Computed values

[r2SCAN+U] Li4 Mn1 O12 Ti1 W2 (P1, no. 1): atomic volume = 9.7 Å³ per atom
[DFT (r2SCAN)] Ga4 Ir1 Pd1 Y2 (Amm2, no. 38): atomic volume = 18.2 Å³ per atom
[DFT (r2SCAN)] Cu1 Fe1 Ni2 (Pmmm, no. 47): atomic volume = 11.1 Å³ per atom
[DFT (r2SCAN)] Cu2 Gd1 O2 Pr1 S2 (P4mm, no. 99): atomic volume = 16.1 Å³ per atom